Computed values

GGA-PBEsol run on FeAsSe (space group P21/c, #14) finished: volume = 15 A^3/atom
PET-MAD-S 1.6 (machine-learned potential) run on Cd5Se4Te (space group I4/mmm) finished: volume = 24 A^3/atom
PET-OMat-S (machine-learned potential) run on IrPtSn4 (space group P4/mmm), -1.6% biaxial strain in the (001) plane finished: volume = 22 A^3/atom
PET-OMAD-S (machine-learned potential) run on LuNaO2 (space group P63/mmc, #194), -2% uniaxial strain along [1-100] finished: volume = 13 A^3/atom
PET-OMat-S (machine-learned potential) run on ordered Hf0.5Ti0.5O2 (space group C2/m, #12) finished: volume = 13 A^3/atom
LDA run on MnCa2I6 (space group P-31m, #162) finished: volume = 35 A^3/atom
LDA run on InGaN2 (space group P-4m2) finished: volume = 13 A^3/atom
r²SCAN run on In2Zn2O5 (space group R3m, #160) finished: volume = 13 A^3/atom
HSE run on Rb2LaBiTe2S2 (space group P2/m) finished: volume = 35 A^3/atom
r²SCAN run on ScAgCuIn (space group F-43m), -1% biaxial strain in the (001) plane finished: volume = 18 A^3/atom
r²SCAN run on Nb3ZrC4 (space group Pm-3m, #221) finished: volume = 12 A^3/atom
PET-OMat-S (machine-learned potential) run on BiYK2SeS3 (space group Pm, #6) finished: volume = 28 A^3/atom